Si dangling bond bonded to two O atoms and one Si atom near the interface between SiO2 and Si(111), 1.4 Å into the amorphous SiO2 from interface 1, total charge 0, reaction: Si• + HF → Si-F + H; RPBE (remark: one path at one site in one model; the released atom ends up bonded, not free; not checked against measurements); energy of the reaction-path starting point relative to the neutral dangling bond and HF at infinite separation 0.16 eV; apparent activation energy relative to the separated neutral dangling bond and gas-phase HF 0.22 eV